Calculations on an O atom (neighbours Ga at 1.83 Å (which has 4 O), In at 2.03 Å (4 O), In at 2.14 Å (6 O); 4.2 Å from the defect) at an O vacancy holding one H (charge 0; as H on metal; the missing O was bonded to 1 In and 2 Zn; nearest metals Zn at 1.7 Å, Zn at 2.0 Å, In at 2.3 Å, Zn at 3.0 Å and Zn at 3.1 Å) in amorphous indium gallium zinc oxide with an atomic ratio of In:Ga:Zn = 1:1:2 with r2SCAN meta-GGA (remark: not checked against measurements; a learned potential made the glass; this form is never the stable one in HSE06) yield a Fermi contact coupling A_iso of ¹⁷O of -36.6 MHz, a principal value of A(¹⁷O) with the smallest magnitude of -24.7 MHz, an intermediate-magnitude principal value of the ¹⁷O hyperfine tensor of -25.0 MHz and a largest-magnitude principal value of the ¹⁷O hyperfine tensor of -60.0 MHz.
With HSE06 on r2SCAN geometries, we obtain for an O atom (bonded to 2 Ga and 1 Zn; 3.68 Å from the defect) at an O vacancy (charge +2; the missing O was bonded to 3 Ga; nearest metals Ga at 2.1 Å, Ga at 2.1 Å, Ga at 2.6 Å, Ga at 2.8 Å and Zn at 2.9 Å) in amorphous ternary oxide containing gallium and zinc in a mole ratio of 2 to 1 (remark: such values missed their lab check; a learned potential made the glass) an electric quadrupole coupling constant C_Q of the O-17 nucleus of -3.65 MHz.
With r2SCAN meta-GGA, we obtain for an O atom (bonded to 1 Ga and 2 Zn; 2.64 Å from the defect) at an O vacancy holding one H (charge -1; as H on metal; the missing O was bonded to 2 In, 1 Ga and 1 Zn; nearest metals Ga at 1.6 Å, In at 2.1 Å, In at 2.2 Å, Zn at 2.9 Å and Zn at 3.0 Å) in amorphous indium gallium zinc oxide with an atomic ratio of In:Ga:Zn = 3:2:1 (remark: not checked against measurements; a learned potential made the glass; it may ionize in a larger cell; metals trap two of the electrons, and in HSE06 such forms are almost never as stable as charge +1; without the cell's charged background, about 0.2 eV higher per unit of positive charge; with the core hole its sign may differ) an initial-state oxygen 1s core-electron binding energy minus its mean value in the film without defects of -0.68 eV and an O 1s BE shift (initial state only, same atom, defective minus pristine) of -0.26 eV.
Calculations on an intermediate in the gas-phase exchange of ligands between IrCl(CO)₃ and Si₂H₆ to give IrH(CO)₃ and SiH₃SiH₂Cl (singlet state, reacting bonds present: old Ir–Cl and new Ir–H only) with PBE0-D3(BJ)//ωB97X-D3(BJ) (remark: not checked against measurements) yield an enthalpy at 298 K with respect to the infinitely separated reactants of -61.7 kJ/mol.
Calculations on titanium incorporated on the carbon sublattice in Si₂CN₄ (Aea2) with HSE06 hybrid DFT (remark: less sure for a partly filled d or f shell; a charge may not be stable; the carriers may be the host's own; the host's gap may be too narrow; this method missed its lab check) yield a (2+/+) defect level above the top of the valence band of 0.10 eV, a (2+/+) defect level below the bottom of the conduction band of 5.68 eV, a (3-/4-) defect level above the top of the valence band of 5.70 eV and a (3-/4-) defect level below the bottom of the conduction band of 0.08 eV.
With r2SCAN+rVV10, we obtain for monoclinic (P21/c) ZrO2 with Al on 6.25% of the cation sites and Cl on 3.12% of the anion sites (stress-free, one quasi-random Zr30Al2O62Cl2 cell) an effective CN of Cl of 2.8 and an average bond length lav of Cl of 2.407 angstrom.
With r2SCAN-D4//ωB97X-D3(BJ), we obtain for gaseous AsMe2(NHtBu) (name: (tert-butylamino)dimethylarsine) (remark: not checked against measurements) a vertical ionization energy of 8.01 eV and an adiabatic IP of 7.19 eV.
Calculations on PtF₆(g) + 3 H₂O(g) = Pt(s) + (3/2) O₂(g) + 6 HF(g) with r2SCAN+rVV10//rev-vdW-DF2 (remark: this method missed its lab check, putting depositions too far uphill) yield a reaction energy (electronic) of -1.33 eV, a free energy change of the reaction at 200 °C, 1 bar of each gas of -3.76 eV, a free energy change of the reaction at 300 °C, 1 bar of each gas of -4.23 eV and a free energy change of the reaction at 400 °C, 1 bar of each gas of -4.70 eV.
With r2SCAN with semicore states, we obtain for an In atom (bonded to 6 O at 2.09 to 2.35 Å) in amorphous ternary oxide containing indium and zinc in a mole ratio of 5 to 1 (undefected host, quenched structure no. 7) (remark: such values missed their lab check, which had only other elements; a learned potential made the glass) a C_Q (e²qQ/h) of ¹¹⁵In of -182 MHz.
With HSE06 hybrid DFT, we obtain for a defect pair of gold at a substitutional site and manganese at an interstitial site in diamond cubic Si (charge 0, spin 2, about Cs symmetry, nucleus: Mn with 9 Si at 2.50 to 2.77 Å and 1 Au at 2.54 Å, part of the defect and with the most spin) (remark: transition-metal guests' couplings missed their lab check; sensitive to the k-mesh; rough, as it's sensitive to the k-mesh; the orbital term is left out, and may be large) a manganese-55 hyperfine tensor eigenvalue closest to zero of -53.6 MHz, a ⁵⁵Mn principal hyperfine coupling constant of intermediate magnitude of -60.4 MHz, a ⁵⁵Mn hyperfine matrix eigenvalue with the largest absolute value of -60.8 MHz and a core-polarization contribution to the ⁵⁵Mn isotropic hyperfine constant of -252 MHz.
With r2SCAN meta-GGA, we obtain for vacancy-mediated antimony diffusion in AlOs (Pm3̄m) (Os-site substitutional–vacancy pair, vacancy also on the Os site) (remark: not checked against measurements) a vacancy–solute binding energy, positive for attraction of 0.34 eV.
Calculations on a stepped Pd(100) surface with a single Ru adatom at a close-packed step with DFT (PBEsol) (remark: the same calculation in r2SCAN+rVV10 missed its lab check on metal adatoms; the adatom is metastable, as it's lower once it enters or rearranges the surface) yield an adatom adsorption energy at the lower step edge, referenced to the isolated atom (negative if bound) of -5.969 eV.